First-principles data

With PBEsol, we obtain for Zn$_4$S$_2$SeTe [Amm2] a computed direct band gap of 0.761 eV. With revTPSS, we obtain for the Hf-Fe-Ir-Al compound HfFeIrAl [F-43m] a computed direct band gap of 0.362 eV. Calculations on Zn$_6$SeTe$_5$ [P-4m2] with HSE06 yield a computed direct band gap of 2.203 eV and a hole effective mass m$_h$* harmonically averaged over directions of 0.246 m₀. With DD-r2SCANH, we obtain for Ca$_3$PBr$_3$ [Pm-3m] a computed direct band gap of 3.171 eV. With B3LYP, we obtain for SrSiF6 [R-3] a computed direct band gap of 9.477 eV. With r2SCAN+rVV10, we obtain for GaAlSSe2 [Cc] (-3% biaxial strain in the (001) plane) a computed direct band gap of 2.721 eV. With optB88-vdW, we obtain for Rb$_4$CdP$_2$ (rubidium cadmium phosphide) [R-3m] a computed direct band gap of 0.793 eV. Calculations on Sc$_2$Ga$_2$AlN$_5$ (scandium gallium aluminum nitride) [R3m] (keeping the In$_2$Ga$_2$AlN$_5$ lattice) with HSE06 yield a computed direct band gap of 3.363 eV. With SCAN, we obtain for Cd$_3$Zn$_2$SSe$_4$ [Imm2] a computed direct band gap of 1.221 eV. With GW (G0W0 from r2SCAN), we obtain for CuScSeTe [R-3m] a computed direct band gap of 2.116 eV. Calculations on La$_4$Se$_5$S [P-1] with PBEsol yield a computed direct band gap of 1.719 eV. Calculations on Fr2NaTl3Cl6 [Amm2] with HSE06 yield a computed direct band gap of 3.959 eV.